| Compound | Method | Remark | Constant-volume specific heat (harmonic approximation, 500 K) [J/g·K] | Constant-volume specific heat (harmonic approximation, 600 K) [J/g·K] |
|---|---|---|---|---|
| a-Si29.6Y11.5O23.5N35.3 | r²SCAN+rVV10 | a learned potential made the glass | 0.738 | 0.782 |